DFT results

Within rev-vdW-DF2, an As substitutional on P (next to 2 Mo and 4 W) in TaWMo2P4 (Pmm2) (with 6.25% arsenic and -0.8% equibiaxial strain parallel to (001) in the ordered crystal's frame) is found to have a density of states within about 0.4 eV of the Fermi level of 0.378 states/eV per atom. Ge substituting for Si (next to 1 Mo, 5 Si and 4 W) in W3MoSi8 (Pmmm) (1 in 16) was studied in DFT (PBE), where its density of states within about 0.4 eV of the Fermi level equals 0.148 states/eV per atom. C<sub>N</sub> (next to 3 Mo and 3 Nb) in MoNbN<sub>2</sub> (P-6m2, #187) (x_C = 25%) was studied in DFT (PBEsol), where its density of states within about 0.4 eV of the Fermi level equals 0.291 states/eV per atom. Within r2SCAN meta-GGA, a Bi substitutional on Mo in KLaMoO4 (P4/nmm) (substitution level 1/4) is found to have a density of states within about 0.4 eV of the Fermi level of 0.207 states/eV per atom, a spin polarisation near the Fermi level of 76.49 %, a net spin moment of the cell of 3.933 μB and a largest spin moment on one atom of 0.618 μB. Within r2SCAN+D3(BJ), Cl<sub>Te</sub> in Pt<sub>2</sub>SSe<sub>2</sub>Te (P3m1, #156) (x_Cl = 11.1%) (remark: doubtful) is found to have a density of states within about 0.4 eV of the Fermi level of 0.240 states/eV per atom. Within revPBE, Rh3CuPd2 (P-62m) is found to have a density of states within about 0.4 eV of the Fermi level of 1.664 states/eV per atom, a spin polarisation near the Fermi level of -8.82 % and a largest spin moment on one atom of 0.412 μB. Within r2SCAN meta-GGA, neutral V<sub>Se</sub> in PtSeTe (P3m1, #156) (27 atoms per supercell) is found to have a density of states within about 0.4 eV of the Fermi level of 0.283 states/eV per atom. Within r2SCAN meta-GGA, Mo<sub>3</sub>WN<sub>4</sub> (P-6m2, #187) is found to have a density of states within about 0.4 eV of the Fermi level of 0.392 states/eV per atom. P<sub>As</sub> in CuPt-type Ga<sub>2</sub>AsSb (substitution level 1/7) was studied in DFT (PBE) (remark: doubtful), where its density of states within about 0.4 eV of the Fermi level equals 0.040 states/eV per atom. Within rev-vdW-DF2, HfWS<sub>2</sub>Te<sub>2</sub> (P-6m2, #187) is found to have a density of states within about 0.4 eV of the Fermi level of 0.501 states/eV per atom. In<sub>Cd</sub> in CdSnSe<sub>2</sub> (P4/mmm, #123) (substitution level 1/8) was studied in DFT-LDA, where its density of states within about 0.4 eV of the Fermi level equals 0.215 states/eV per atom. Within DFT (PBE), Au2Ag (Immm) is found to have a density of states within about 0.4 eV of the Fermi level of 0.257 states/eV per atom. calcite-type TiBO3 (R-3c) was studied in SCAN (remark: doubtful), where its density of states within about 0.4 eV of the Fermi level equals 0.473 states/eV per atom and its spin polarisation near the Fermi level equals 100 %. Within PBE+D3, neutral Ga<sub>i</sub> in PbGaIn<sub>2</sub>Sr<sub>2</sub> (P3m1, #156) (24 atoms per supercell) is found to have a density of states within about 0.4 eV of the Fermi level of 0.374 states/eV per atom. Within DFT-LDA, a neutral La vacancy in LaNiSi (I41md) (30-atom cell) (remark: doubtful: the average over energy may be far from the value at the Fermi level itself, and can even change the other way) is found to have a density of states within about 0.4 eV of the Fermi level of 0.775 states/eV per atom. Within r2SCAN+rVV10, Ge<sub>Ga</sub> (site 2 of 3) in Ga<sub>8</sub>CuY<sub>2</sub> (Cmmm, #65) (substitution level 1/24) is found to have a density of states within about 0.4 eV of the Fermi level of 0.334 states/eV per atom.